Compound; Space group; Method; Shear modulus μ [GPa]; Elastic modulus [GPa]
Li5Cu2Ge2; P-3m1; r2SCAN meta-GGA; 40; 93
Sr2MgH6; P-3m1; r2SCAN meta-GGA; 39; 92
Hg2Nb2O7; Fd-3m; r2SCAN+rVV10; 76; 199
orthorhombic Y2AgS; No. 63; r2SCAN meta-GGA; 32; 85
rhombohedral Y2CSe; No. 166; r2SCAN+rVV10; 75; 182
orthorhombic Cs2Pd3Te4; No. 69; r2SCAN+rVV10; 8; 22
Sr16Cu7TiO28; P1; r2SCAN+U; 57; 144
orthorhombic Ni6SiB2; No. 71; r2SCAN meta-GGA; 88; 235
tetragonal ZnRu2O6; No. 136; r2SCAN meta-GGA; 78; 208
Nb6Ni16Si7 G phase; -; r2SCAN meta-GGA; 121; 311
monoclinic ScSbTe3; No. 11; r2SCAN+rVV10; 15; 38
orthorhombic Pd2Cu5Al; No. 55; r2SCAN meta-GGA; 65; 172
BaAg5; P6/mmm; DFT (PBEsol); 21; 58
tetragonal ScPd4Au4; No. 139; r2SCAN meta-GGA; 47; 129
trigonal WSeS; No. 164; r2SCAN+D4; 38; 93
Al2Te3; Cc; r2SCAN meta-GGA; 18; 43